When CdNa$_2$GeO$_4$ (Pmm2) is calculated with MACE-MPA-0 (machine-learned potential), the lowest optical phonon at the zone centre (negative if imaginary) is -327.8 cm⁻¹.
We ran GGA-PBE on Ti$_2$CaSrO$_6$ (I-42m) (remark: doubtful) and found that its hole mass (harmonic mean over directions) is 1.895 m_e.
When Al$_3$Ni$_2$Co$_2$ (R-3m) is calculated with r²SCAN (remark: doubtful: it includes the strain energy of another functional's geometry), the formation energy is -0.09 eV per atom.
When Ag$_2$CO$_3$ (P6$_3$/mmc) (lattice fixed to that of Na$_2$CO$_3$) is calculated with HSE06@PBE, the theoretical smallest direct gap is 1.955 eV.
We ran rVV10 on Ge$_4$SSe$_2$Te (Pm) (Pm site ordering, fraction of unlike pairs = 44%) and found that its volume is 25.7 Å³ per atom.
We ran GGA-PBE on InSc$_5$N$_6$ (C2/m) ((001) plane strained biaxially by +0.8%) and found that its hole mass (harmonic mean over directions) is 0.524 m_e, its energy relative to the unstrained cell is 1.646 meV/atom and its mean in-plane stress, positive in tension is 2.932 GPa.
When WTiGe (P-62m) is calculated with r²SCAN, the density of states within about 0.2 eV of the Fermi level is 0.766 states/eV per atom.
When VZrSi$_2$ (Pmmm) (lattice fixed to that of TiVSi$_2$) is calculated with PET-MAD-S 1.6 (machine-learned potential), the lowest optical phonon at the zone centre (negative if imaginary) is -129.6 cm⁻¹.
When WReS$_2$Se$_2$ (P-6m2) (ε_[1-100] = -1%, uniaxial) is calculated with LDA (remark: doubtful: it includes the strain energy of another functional's geometry), the energy relative to the unstrained cell is -6.451 meV/atom.
We ran LDA on Pb$_2$Si (Imm2) (ε_[100] = -1.5%, uniaxial) and found that its theoretical band gap is 0.00 eV.
We ran GGA-PBEsol on In$_6$NBr$_3$ (Fm-3m) and found that its density is 4.995 g/cm³, its mean distance to the nearest neighbour is 2.742 Å, its lattice constant a is 10.78 Å and its mean distance from the In site to its first shell of neighbours is 2.397 Å.
We ran LDA on Cd2Zn3SeTe4 (R3m) (-1.6% uniaxial strain along [1-100]) and found that its electron effective mass is 0.06 electron masses.